Computed values

| Formula | Method | Energy change from the start [eV] |
|---|---|---|
| Si: the Si(001) surface with 3 Ge added, structure cdd7ed | PBEsol | 0.96 |